First-principles data

We ran GGA-PBEsol on a neutral S vacancy defect (next to 1 Hg and 3 Zn) in monoclinic Hg2 S1 Te2 Zn1 (Cm) (36-atom cell, from the pure elements) and found that its defect formation energy is 1.7 eV.
We ran GGA-PBEsol on a neutral Ba vacancy in Ba3Ca3As2P4 (P-62m) (36-atom cell, from the pure elements) and found that its defect formation energy is 4.1 eV.
When a neutral Ga vacancy in Ca2Pt2GaSn3 (Cm) (32-atom cell, from the pure elements) is calculated with HSE (remark: doubtful: it includes the strain energy of another functional's geometry), the defect formation energy is 1.1 eV.
When a neutral Ru antisite on the Ge site in rhombohedral Co3 Ge3 Ru1 Si1 (R3) (32-atom cell, from the pure elements) is calculated with vdW-DF2 (remark: doubtful: it includes the strain energy of another functional's geometry), the defect formation energy is 0.8 eV.